Calculations on the band of the rock of CH3 bonded to C (mixed with the C-C stretch of CH3 bonded to C; 2 modes per cell) at the reacting site before the step O-Ru(EtCp)* + N2H4 → O-Ru(NHNH2)* + EtCpH (earlier: Ru(EtCp)(dmpd) binds at O-H and loses dmpd as Hdmpd; dmpd = 2,4-dimethylpentadienyl) on OH-terminated α-cristobalite SiO₂(101) with 4.9 single Si-OH groups per nm² (1.6 nm² cell) with r2SCAN+rVV10 yield a share of the assigned vibration in the band of 37 %.
With r2SCAN molecular dynamics, we obtain for one impact of a neutral 25 eV Ar atom on initially bare TiN(100), after adding 8.4 O per nm² (incident along the normal, on a line that passes 1.91 Å from O 0.2 Å above the top and 0.89 Å from N 2.0 Å below the top, slab at 0 K, depths below the host's highest atom, negative above it) (remark: one trajectory, not a mean) a potential energy change at 1.2 fs of -0.02 eV, a potential energy change at 7.1 fs of 0.05 eV, a potential energy change at 13 fs of 0.45 eV, a potential energy change at 19 fs of 1.31 eV, a potential energy change at 25 fs of 1.92 eV and a potential energy change at 31.2 fs of 4.48 eV.
Calculations on K on In's site in ZnInGaO4 in R3m (ordered model, charge -2, no free-carrier scattering, 1e20 defects/cm³) with HSE06 (partly with r2SCAN force constants) + T-matrix and Boltzmann transport (remark: the same calculation in r2SCAN missed its lab check on dopants that give free carriers; the real, disordered material conducts heat much less well) yield a mean rate of pure mass-difference scattering of phonons by defects at 0.5 THz of 0.0064 ns⁻¹, a mean rate of pure mass-difference scattering of phonons by defects at 1 THz of 0.097 ns⁻¹, a mean rate of pure mass-difference scattering of phonons by defects at 1.5 THz of 0.50 ns⁻¹, a mean rate of pure mass-difference scattering of phonons by defects at 2 THz of 1.1 ns⁻¹, a mean rate of pure mass-difference scattering of phonons by defects at 3 THz of 11 ns⁻¹ and a mean rate of pure mass-difference scattering of phonons by defects at 4 THz of 20 ns⁻¹.
Calculations on tetragonal CuAl₂ in I4/mcm, tetragonal (C16 structure, in shear on (011) along [11-1], other stresses relaxed) with r2SCAN yield a true stress in shear at 14% strain of 6.42 GPa, a true stress in shear at 17.5% strain of 7.73 GPa, a true stress in shear at 21% strain of 8.66 GPa, a true stress in shear at 22.6% strain of 8.81 GPa, a true stress in shear at 24.5% strain of 8.61 GPa and a true stress in shear at 28% strain of 7.34 GPa.